Task: estimate the r2SCAN+D3(BJ) result for C₆H₆S₆ [P2₁/c, monoclinic] (+1.6% uniaxial strain along [010]).
Answer: computed band gap 2.54 eV

Q: What does r2SCAN meta-GGA give for Hf₃Zr₃FeSb₂ [P6̄2m, hexagonal]?
A: The formation energy is -0.52 eV/atom.

Q: What does DFT (PBEsol) give for Ba₃HfMn₂O₉ [P3m1, trigonal]?
A: The volume is 12.3 Å³/atom.

Q: What does WC give for Ca₂CuGa₃Al₄ [P4̄m2, tetragonal]?
A: The density of states within about 0.2 eV of the Fermi level is 0.225 states/eV per atom.

Task: estimate the HSE06 hybrid DFT result for Nb₂Sn₂S₇Se [P3m1, trigonal].
Answer: density of states within about 0.4 eV of the Fermi level 0.256 states/eV per atom

Task: estimate the vdW-DF3-opt1 result for Mn₆O [P3̄1m, trigonal] (-0.75% uniaxial strain along [11-20]).
Answer: density of states within about 0.2 eV of the Fermi level 1.125 states/eV per atom

Task: estimate the HSE06 hybrid DFT result for CaGeF₆ [P3̄1c, trigonal].
Answer: electron effective mass 0.65 m_e

Q: What does WC give for CaMnO₂ [P4/mmm, tetragonal] (spins parallel)?
A: The density of states within about 0.4 eV of the Fermi level is 0.246 states/eV per atom, the spin polarisation near the Fermi level is -42.88 % and the largest spin moment on one atom is 2.720 μB.

Task: estimate the MACE-MPA-0 (machine-learned potential) result for Co₃Al₂B₂ [Cmmm, orthorhombic].
Answer: shear modulus (Hill average) 84.25 GPa, Young's modulus (Hill average) 220.1 GPa, Poisson's ratio (Hill average) 0.306, longitudinal speed of sound in a polycrystal 6.989 km/s, transverse speed of sound in a polycrystal 3.692 km/s and elastic Debye temperature 576.5 K

Q: What does DFT (PBEsol) give for AgRu [P4/mmm, tetragonal]?
A: The formation energy is 0.66 eV/atom.

Q: What does HISS give for OsPt₆Ni [P4/mmm, tetragonal]?
A: The magnetic moment is 0.78 μB/atom.

Q: What does HSE06 hybrid DFT give for Ti₁₂CO₃N₂ [Cmm2, orthorhombic] (at 10 GPa)?
A: The volume is 11.7 Å³/atom.